Calculations on AlCu(10-10) (R-3m) (slab thickness = 6.4 Å) with DFT-PBEsol yield a vacuum work function of 4.39 eV.
Calculations on the (010) facet of mattagamite (CoTe$_2$) (slab thickness = 15.7 Å) with DFT-PBEsol (remark: doubtful: it includes the strain energy of another functional's geometry) yield a surface energy γ of 0.52 J m⁻².